Q: What does GGA-PBEsol give for rhombohedral La3GaO (lanthanum gallium oxide) in R-3m, rhombohedral?
A: The DOS within ~0.4 eV of EF is 0.695 states/eV per atom.

Task: estimate the HSE06 result for niobium replacing copper in orthorhombic SrCuO2 (1/8 substitution).
Answer: substitutional energy -5.7 eV

Q: What does r²SCAN+D3(BJ) give for a sheet of rhombohedral MgSnSi2O6 in R3, rhombohedral (1L) (remark: doubtful)?
A: The E_vac − E_VBM is 4.8 eV.

Q: What does LDA give for a (11-20)-oriented surface of rhombohedral SrTiF6 (strontium titanium fluoride) in R-3m, rhombohedral (3.6 Å slab) (remark: doubtful: it includes the strain energy of another functional's geometry)?
A: The surface energy σ is 0.4 J/m^2.

Q: What does PET-OMat-S (machine-learned potential) give for tetragonal Ta-Mo-Pd compound Ta2MoPd(110) surface in P4/mmm, tetragonal (9.1 Å slab)?
A: The surface energy σ is 2.1 J/m^2.

Task: estimate the SCAN result for tetragonal LaRhSi3 (lanthanum rhodium silicide) in I4mm, tetragonal.
Answer: DOS within ~0.4 eV of EF 0.312 states/eV per atom

Q: What does r²SCAN+D3(BJ)-ATM+SOC give for platinum replacing molybdenum in A15 Mo3Sn in Pm-3n, cubic (1/24 substitution)?
A: The DOS within ~0.4 eV of EF is 0.595 states/eV per atom.

Task: estimate the GGA-PBEsol result for Fe substituting for Co (site 1 of 4) in Co4Si5 in P21/m (1 in 16).
Answer: DOS within ~0.4 eV of EF 0.449 states/eV per atom

Q: What does r²SCAN+SOC give for lead replacing aluminum (site 3 of 3) in tetragonal Ru-Ni-Al compound RuNi4Al5 in P4/mmm, tetragonal (1/20 substitution) (remark: doubtful: it includes the strain energy of another functional's geometry)?
A: The substitutional energy is 3.1 eV.

Q: What does GGA-PBEsol give for trigonal Ti-Ta-W compound TiTaW(11-20) surface in P3m1, trigonal (6.8 Å slab)?
A: The calculated bandgap is 0.0 eV.

Task: estimate the GGA-PBEsol result for orthorhombic La3Pt2Ge2 (lanthanum platinum germanide) in Immm, orthorhombic.
Answer: volume per atom 25 Å³ per atom

Q: What does TM give for rhombohedral RbAu3Si (rubidium gold silicide) in R3m, rhombohedral?
A: The calculated bandgap is 0.0 eV.

Q: What does r²SCAN give for aluminum replacing gallium in tetragonal Zr2PdNiCu2Ga2 in P-4m2, tetragonal (1/8 substitution)?
A: The substitutional energy is -0.3 eV.

Q: What does GGA-PBEsol give for tetragonal Sr-Rh-Ga compound SrRh2Ga2 in P4/nmm, tetragonal?
A: The calculated bandgap is 0.0 eV.

Task: estimate the HSE06 result for a (010)-oriented surface of orthorhombic NaLiTe (sodium lithium telluride) in Pnma, orthorhombic (9.1 Å slab).
Answer: calculated bandgap 2.8 eV

Q: What does r²SCAN give for Co substituting for Pt (site 1 of 2) in Ti3Pt2NiSi3 in P3m1 (1 in 8)?
A: The calculated largest energy gap near the Fermi level is 0.990 eV and the calculated occupied-unoccupied gap is 0.000 eV.

Task: estimate the PET-OMat-S (machine-learned potential) result for rhombohedral Pd-Ni-Sn compound Pd2NiSn4(10-11) surface in R-3m, rhombohedral (14.4 Å slab).
Answer: surface energy σ 0.6 J/m^2

Q: What does GGA-PBEsol give for monoclinic Ca-Mg-Cu compound CaMg2Cu2(001) surface in C2/m, monoclinic (10.0 Å slab)?
A: The work function is 3.3 eV.

Q: What does rVV10 give for trigonal CuBi4Te7 (copper bismuth telluride) in P-3m1, trigonal?
A: The DOS within ~0.4 eV of EF is 0.488 states/eV per atom.

Task: estimate the BEEF-vdW result for a (001)-oriented surface of orthorhombic TaNbGe (tantalum niobium germanide) in Pnma, orthorhombic (12.7 Å slab).
Answer: work function 4.5 eV

Q: What does HSE12s give for the (001) surface of Sc3BiTe2 in Immm (6.2 Å film)?
A: The work function is 3.1 eV.

Q: What does HSE06 give for monoclinic La-Pd-Zn compound La2PdZn in P21/m, monoclinic (remark: doubtful: it includes the strain energy of another functional's geometry)?
A: The E_form is -0.6 eV/atom.

Task: estimate the r²SCAN+rVV10 result for a sheet of monoclinic Mo2SeTe3 in Cm, monoclinic (1L).
Answer: hole effective mass (harmonic mean over directions) 0.666 m0

Task: estimate the r²SCAN+D3(BJ) result for a neutral platinum vacancy (site 2 of 2) in trigonal TiPt3Se8 (titanium platinum selenide) in P-3m1, trigonal (36 atoms/cell).
Answer: DOS within ~0.4 eV of EF 0.281 states/eV per atom